First-principles data

Crystal & Symmetry & Case & Theory & Remark & Formation energy [eV] \\
\hline
NiBa$_{4}$ & Fdd2 & neutral missing barium atom (13-fold site), 30-atom simulation cell, Ni-rich chemical potentials & PET-OMat-S (machine-learned potential) & - & 0.95 \\
HfSc$_{6}$MgO$_{12}$ & C2 & neutral hafnium antisite on the scandium site (site 2 of 4), 40 atoms per supercell, pure elements as reference & DFT (LDA) & doubtful: it includes the strain energy of another functional's geometry & 1.35 \\
Y4Ag2InGa & R-3m & neutral Y vacancy (14-fold site), 32-atom cell, from the pure elements & PET-OMAD-S (machine-learned potential) & - & 1.96 \\
Ga$_{3}$Se$_{4}$ & P$\bar{4}$3m & neutral carbon interstitial defect, 28-atom simulation cell, Se-rich chemical potentials & hybrid DFT (HSE06) & doubtful: it includes the strain energy of another functional's geometry & 2.17 \\
Lu$_{2}$Si$_{2}$O$_{7}$ (lutetium pyrosilicate) & P4$_{1}$2$_{1}$2 & neutral missing oxygen atom (site 4 of 4), 44 atoms per supercell, pure elements as reference & hybrid DFT (HSE06) & - & 5.87 \\
AgBa$_{2}$B$_{2}$O$_{6}$ & C2/m & neutral missing silver atom, 66 atoms per supercell, pure elements as reference & hybrid DFT (HSE06) & doubtful: it includes the strain energy of another functional's geometry & 0.65 \\
MnCoAl2 & Fm-3m & neutral Al vacancy, 32-atom cell, from the pure elements & DFT (PBEsol) & doubtful & 2.02 \\
SnAlAu$_{2}$Ba & P4/nmm & neutral tin antisite on the gold site (9-fold site), 30 atoms per supercell, pure elements as reference & SOGGA & doubtful: it includes the strain energy of another functional's geometry & 0.32 \\